Computed values

We ran DFT-PBE on WTa2 [Fmmm] and found that its electronic DOS in a window of about ±0.2 eV centered on the Fermi energy is 0.907 states/eV per atom. We ran DFT-PBE on a (001) slab of C54-titanium disilicide (8.5 Å film) and found that its electronic DOS in a window of about ±0.2 eV centered on the Fermi energy is 0.759 states/eV per atom.